Calculated properties

Q: What does DFT-PBEsol give for a cluster of 2 Ru atoms on the clean β-Si3N4(0001) surface (lowest form found, unreacted with the surface) (remark: the same calculation in r2SCAN+rVV10 missed its lab check; the surface is metastable, as it has a lower form)?
A: The binding energy per atom against isolated adatoms (positive if bound) is 0.26 eV, the energy to detach one atom as an isolated adatom is 0.52 eV, the energy per atom relative to the bulk metal is 1.38 eV and the binding energy per atom against free atoms (positive if bound) is 6.39 eV.

Q: What does DFT-PBEsol give for a single Ru adatom on Ru(0001) with Co in a quarter of its top layer (remark: the added element's arrangement is assumed)?
A: The distance to the nearest Ru atom (at the easiest hop's saddle) is 2.28 Å, the height above the clean surface's outermost atom (at the easiest hop's saddle) is 1.71 Å, the Bader charge (at the easiest hop's saddle) is -0.07 e and the magnitude of its Hirshfeld spin moment (at the easiest hop's saddle) is 0.62 μB.

Q: What does HSE06 on r2SCAN+rVV10 geometries give for Al in place of Hf paired with a vacancy of O at the 180° domain wall on (100) in polar orthorhombic (Pca21) Hf0.5Zr0.5O2 (with the tetragonal pattern reversed and the polar layers in register, cations ordered in planes that alternate along c, charge +1, defect at (0, 0, 0) and (-0.25, -0.25, 0.25) of the non-polar parent's cell, 3-fold O site, one defect per 51 Å² of wall) (remark: not checked against measurements; uncorrected for its images' field, which can attract the wall)?
A: The size of its energy difference between the two domains is 0.022 eV.

Task: estimate the RPBE//r2SCAN+rVV10 result for the reaction O-ZnEt* + OH → O-Zn(OH)* + Et (ligand's substitution by a radical; following O-H* + ZnEt2 → O-ZnEt* + C2H6; the grafted Zn is bonded to one O and one OH of the surface) on hydroxylated wurtzite ZnO(0001), with 5.6 bridging OH per nm² (1.08 nm² cell) (remark: not checked against measurements; the polar slab has an unscreened field; the surface has already gained unpaired spins).
Answer: adsorption energy before reaction (negative if bound) -1.83 eV

Task: estimate the PBEsol on rescaled r2SCAN geometries result for a freestanding 0.61-nm-diameter nanowire oriented along the [110] direction of ZrN (zirconium(III) nitride) (Fm-3m) (8 atoms per repeat, as Zr4N4) (remark: not checked against measurements).
Answer: excess energy over the bulk crystal (0 K) 1.268 eV/atom and excess energy per nominal surface area (0 K) 2.63 J/m²

Q: What does ωB97M-V/SMD//B3LYP-D4 give for Si–O scission by HF2⁻(aq) in the SiF3-OGe(OH)3 cluster representing the oxide of SiGe (3 further explicit waters, etchant at 1 mol/L, associative path) (remark: this method missed its lab check)?
A: The Gibbs energy of the reactant complex relative to the separated reactants (25 °C) is 6.5 kJ/mol, the Gibbs energy of the first intermediate relative to the separated reactants (adduct, 25 °C) is -33.3 kJ/mol, the Gibbs energy of the second transition state relative to the separated reactants (Si-F forms and 4 H transfers, 25 °C) is -10.8 kJ/mol, the Gibbs energy of the second intermediate relative to the separated reactants (adduct, 25 °C) is -55.4 kJ/mol, the Gibbs energy of the third transition state relative to the separated reactants (Si-O breaks, 25 °C) is -31.4 kJ/mol and the Gibbs energy of the product complex relative to the separated reactants (25 °C) is -56.5 kJ/mol.

Task: estimate the r2SCAN on r2SCAN+rVV10 geometries result for an N atom (bonded to H, N and C, and to Mo of the surface) of intact adsorbed 1,2,4-triazole on bare Mo(110) (coverage 0.89 per nm²).
Answer: Bader charge of N (ground state) -0.85 e, Bader charge of N (with the core hole, counting its charge) -0.95 e and adsorbate's gain of Bader electrons with the core hole (which overstates the charge transfer) 0.70

Task: estimate the RPBE result for fcc-Ir(111)/F/fcc-Ir(111) with an interfacial F areal density of 12.1 nm⁻² (listed from the bottom up, close-packed rows parallel, the two leads twinned) (remark: the same calculation in r2SCAN missed its lab check; an idealized interface).
Answer: work of separation (at the weakest cut) 0.44 J/m²

Q: What does rev-vdW-DF2 give for subsurface interstitial N under the Si-terminated MnP-type RhSi(011) surface (axes b < a < c, 1.3 N atoms/nm², most stable site up to 2.15 Å deep)?
A: The vibrational frequency of N in the fixed host (lowest of three modes) is 482 cm⁻¹, the vibrational frequency of N in the fixed host (middle of three modes) is 567 cm⁻¹ and the vibrational frequency of N in the fixed host (highest of three modes) is 697 cm⁻¹.

Q: What does r2SCAN+rVV10 give for AlN:Sc (27.1 cat%), layered hexagonal structure with the layers fixed flat (clamped to the wurtzite phase's (0001) plane at +1% biaxial strain, one quasi-random Al35Sc13N48 cell) (remark: the same calculation in HSE06 missed its lab check)?
A: The calculated band gap (counting any defect levels) is 2.0 eV.

Task: estimate the r2SCAN ΔSCF on r2SCAN+rVV10 geometries result for an O atom (in C3H8AlO2; bonded to C and Al; accepting an H bond from O) of the adsorbed product of the step O-AlMe(OiPr)* + H2O → O-Al(OH)(OiPr)* + CH4 (earlier: AlMe2(OiPr) monomer binds at O-H and loses Me as CH4) on (101) face of alpha-cristobalite SiO2 carrying 4.9 hydroxyls per square nanometre as single silanols (coverage 0.61 per nm²) (remark: its lab check passed, but had no case like this; the product may have lower forms).
Answer: core-level O 1s binding energy (from the vacuum level of the adsorbate-free surface, calibrated to one measured line) 536.84 eV, core-level O 1s binding-energy shift (relative to the substrate's own line) -1.13 eV, initial-state part of the O 1s shift (relative to the substrate's own line) -0.98 eV and final-state (screening) part of the O 1s shift (relative to the substrate's own line) -0.15 eV

Task: estimate the ωB97M-V//ωB97X-D3(BJ) result for the gas-phase reaction e + HfCl2(NH2) → NH2⁺ + HfCl2 + 2e (remark: not checked against measurements).
Answer: thermochemical threshold energy at 0 K 15.53 eV

Task: estimate the RPBE result for O at an interstitial site in PtAl (P2_13) (remark: not checked against measurements).
Answer: formation energy relative to that of O's most stable site (extreme Pt-rich limit, where a native defect costs no energy) 0.10 eV, formation energy relative to that of O's most stable site (extreme Al-rich limit, where a native defect costs no energy) 1.87 eV and formation energy relative to that of O's most stable site (chemical potentials midway between their two extremes) 0.98 eV

Q: What does ωB97M-V/SMD//B3LYP-D4 give for the wet chemical oxidation of the Si-Si bond in silicon (cluster model Si(SiH3)F2-SiH3) by aqueous ClO⁻ (3 further explicit waters, etchant at 1 mol/L, multistep oxidation) (remark: this method missed its lab check; rough, as its top isn't a saddle)?
A: The Gibbs energy barrier at 25 °C (largest rise from the reactants or any minimum reached first, even off the path) is 44.1 kJ/mol, the log10 of the Eyring rate per bond in s⁻¹ (25 °C, 1 mol/L of etchant) is 5.1 and the log10 of the second-order Eyring rate constant per bond in L mol⁻¹ s⁻¹ (25 °C, dilute limit) is 6.5.

Q: What does HSE06 on r2SCAN geometries give for an O atom (bonded to 4 In at 2.07 to 2.35 Å) in a-In–Ga–Zn–O with cation ratio In:Ga:Zn = 1:2:1 (defect-free, quenched sample 1) (remark: such values missed their lab check; a learned potential made the glass)?
A: The quadrupole coupling C_Q of ¹⁷O is 3.14 MHz.

Task: estimate the HSE06-D3(BJ)//r2SCAN+rVV10 result for the etch step F2(g) → F (on a further Si) + F (on the site's neighbour Si), with the surface's As-Si and Si-Si parted (the first reaction of F2 near the Si-Si back bond of (*Si)2(*SiF)SiF; doped with As; As in place of a subsurface Si, two bonds from the site) on Si(100)-(2×1), with one F on each dimer atom (1.18 nm² cell) (remark: not checked against measurements; a state is metallic, and so sensitive to the k-mesh; for very heavy doping, and the dopant's effect is uncertain by about 0.1 eV; its electronic state is in doubt).
Answer: reaction energy (from the separated reactants to the product) -7.21 eV

Q: What does DFT (r2SCAN) give for polar orthorhombic Hf0.5Zr0.5O2 (space group 29) with a cation-site Ge fraction of 6.25% ((001) film at 0% biaxial strain, one quasi-random Hf15Zr15Ge2O64 cell, single domain, axis 1 the long one and 3 along the polarization as counted from fluorite) (remark: not checked against measurements)?
A: The piezoelectric constant d33,f of a clamped film (along its normal) is -4.58 pm/V.

Task: estimate the DFT-PBEsol result for rutile-type TiO2 with 1 La and 1 Ta substituted on the Ti sublattice per 8-formula-unit cell (lowest arrangement found, stress-free, space group P1, the ideal rutile cell's axes a ≤ b) (remark: the same calculation in r2SCAN+rVV10 missed its lab check; the rutile cell is partly reconstructed; the cell is polar, so this may be a frozen ferroelectric's response; undoped rutile TiO2 comes out much too soft).
Answer: soft-mode frequency along a 251 cm-1, soft-mode frequency along b 229 cm-1, soft-mode frequency along c 104 cm-1, soft-mode share of the ionic permittivity along a 0.14, soft-mode share of the ionic permittivity along b 0.13 and soft-mode share of the ionic permittivity along c 0.22

Task: estimate the B2GP-PLYP-D3(BJ)//ωB97X-D3(BJ) result for the gas-phase dissociation Ti(NH2)(NMe2)2 → Ti(NH2)(NMe2) + NMe2 (remark: not checked against measurements; a structure keeps a stray imaginary mode).
Answer: bond dissociation energy at 0 K 3.65 eV

Task: estimate the hybrid DFT (HSE06) result for Ru at an interstitial site in monoclinic hafnium(IV) oxide (charge +2, spin 1, about Ci symmetry, nucleus: Hf with 7 O at 2.05 to 2.24 Å and 1 Ru at 2.56 Å, 2.56 Å from the atom with the most spin, mean of 2 alike) (remark: hardly checked against measurements for such a metal; the ground state is unsure; the isotropic part lacks core polarization).
Answer: isotropic ¹⁷⁷Hf hyperfine coupling a -2.95 MHz and axial ¹⁷⁷Hf hyperfine coupling b (A∥ = a + 2b) 0.22 MHz

Q: What does rev-vdW-DF2 give for the dissociation of SiI3OC(CH3)(CHC(CH3)(O))* into SiI2OC(CH3)(CHC(CH3)(O))* and I* on Ru/Si-terminated RuSi(110) (CsCl structure) (remark: it probably has a faster way to split)?
A: The Si-I distance in the transition state (breaking bond) is 2.76 Å, the magnitude of the transition state's imaginary frequency (rigid slab) is 32 cm-1, the net Bader charge on the adsorbate in the transition state is -0.94 e and the zero-point correction to the forward barrier is -0.02 eV.

Q: What does transition-state theory on r2SCAN+rVV10 give for the reaction CH3S* + H2O → MeSH + OH* at a full inhibitor layer of methanethiol (bound by MeSH → CH3S* + ½ H2; 6.1 per nm²) on Cu(111) (clean surface) (1.48 nm² cell, gas at 10 Pa) (remark: this method missed its lab check on layers' densities and losses; a higher saddle may lie on the way; a lower path may exist)?
A: The log10 of the net rate per site in s⁻¹, ignoring competing reactions (150 °C) is -6.4, the log10 of the net rate per site in s⁻¹, ignoring competing reactions (250 °C) is -5.0, the log10 of the net rate per site in s⁻¹, ignoring competing reactions (350 °C) is -4.1 and the log10 of the net rate per site in s⁻¹, ignoring competing reactions (450 °C) is -3.5.

Q: What does RPBE give for pseudomorphic Ag on Au(100) (remark: the same calculation in r2SCAN+rVV10 missed its lab check on wetting)?
A: The energy per atom to add monolayer 1 from the unstrained bulk metal (negative if it wets) is -0.06 eV, the energy per atom to add monolayer 2 from the unstrained bulk metal is -0.03 eV, the energy per atom to add monolayer 3 from the unstrained bulk metal is 0.01 eV, the change in surface energy from the first monolayer, against the bulk metal is -0.11 J/m², the binding energy per atom of the first monolayer against free atoms (positive if bound) is 2.08 eV and the energy per atom to bury the first monolayer under the substrate's top layer is -0.12 eV.

Task: estimate the optB88-vdW//r2SCAN+rVV10 result for tetrakis(dimethylamido)zirconium adsorbed on a full inhibitor layer of butanethiol (bound by BuSH → C4H9S* + ½ H2; 5.6 per nm²) on bare TiN(100) (1.78 nm² cell) (remark: not checked against measurements; the reference layer relaxed to a lower form).
Answer: molecular adsorption energy (negative if bound) -0.75 eV

Task: estimate the r2SCAN+rVV10//rev-vdW-DF2 result for cyclo[C(CH3)CH2CH2CH2CH2] adsorbed on Si-terminated ZrSi2(021) (axes c < a < b) (remark: the same calculation in rev-vdW-DF2 missed its lab check).
Answer: formation energy (against CH4(g) and H2(g)) 4.08 eV

Q: What does r2SCAN on r2SCAN+rVV10 geometries give for a slab model of the orthorhombic Pca21 HfO2 (001) surface (free-standing, 6 cation layers) (polar axis c, 1×2 cell, with 2 × (OH⁻ added on the positive face and H⁺ added on the negative face), doped with 1 Zr for Hf per 52 Å² cell, dopants in the outermost cation layer at the polarization's positive face) (remark: the same calculation in r2SCAN+rVV10 missed its lab check)?
A: The segregation energy from the film's middle (negative if favorable) is -0.094 eV per Zr.

Task: estimate the r2SCAN+rVV10 result for the reaction H(g) → H(surface) on initially clean Al(111) after adsorption of 1.2 H atoms per nm² (0.83 nm² cell) (remark: this method missed its lab check).
Answer: mean reaction energy (from zero up to this coverage) -2.15 eV

Q: What does ωB97M-V//ωB97X-D3(BJ) give for the gas-phase dissociative electron attachment e⁻ + Me2C=CH2 → CH3C(CH)CH3 + H⁻ (parent molecule: isobutene) (remark: not checked against measurements)?
A: The thermochemical threshold energy at 0 K is 4.03 eV.

Q: What does RPBE on rescaled rev-vdW-DF2 geometries give for inward transport of hydrogen atoms at the (111)-oriented platinum surface (2.1 H atoms/nm², from its most stable site on the surface to that up to 2.15 Å deep)?
A: The overall barrier (without zero-point energy) is 0.86 eV.

Q: What does DFT (r2SCAN) give for the perfect a/2⟨110⟩ edge dislocation with a ⟨110⟩ line on {001} in CdTe (cadmium(II) telluride) (F-43m) (Burgers vector 1/2⟨110⟩, line along ⟨110⟩, glide plane (001), lowest core structure found, dipole array with cores 23 Å apart) (remark: not checked against measurements; the cell has little or no gap, so it may not be converged; microscopy shows another core structure; the crystal between the cell's cores is strongly sheared)?
A: The smallest bond angle (at the Te core) is 89 degrees and the largest bond angle (at the Te core) is 125 degrees.

Task: estimate the DFT (r2SCAN) result for the Σ35 (513)[11-2] symmetric tilt grain boundary in rock-salt MgO (remark: not checked against measurements).
Answer: grain boundary energy 2.458 J/m² and excess volume per area 0.72 Å

Q: What does a mean-field microkinetic model on r2SCAN+rVV10//rev-vdW-DF2 (worse than guessing on published processes) give for thermal atomic layer deposition of NiSi on the Ni/Si-terminated (111) surface of NiSi by sequential exposure to Ni(tmeda)Cl2 and Si3H8 (doses: 10 Pa for 2 s then 100 Pa for 10 s, with 5 s purges, tmeda: tetramethylethylenediamine) (remark: this model missed its lab check; growth from the precursor alone may be false; the model has no sink for the precursor's carbon, so any that stays limits growth; some by-products' volatility is assumed; the precursor may be bound too weakly, as this method favours another spin; no growth of NiSi; that may be false, as this functional puts deposition too far uphill; not yet steady)?
A: The net Ni growth per cycle (100 °C) is 0.0052 atoms/nm² and the net Si growth per cycle (100 °C) is 0.021 atoms/nm².